Formula & Space group & Theory & Energy at which optical absorption first reaches 10 per micrometre [eV] & Reflectance R at λ = 589 nm [%] & Refractive index at a wavelength of 589 nm & Optical constant k at λ = 589 nm & Refractive index at a wavelength of 193 nm & Optical constant k at λ = 193 nm \\
\hline
CdSnTe4Zn2 & I-4, No. 82 & DFT (PBEsol) & 1.398 & 31.52 & 3.307 & 0.876 & 1.188 & 2.062 \\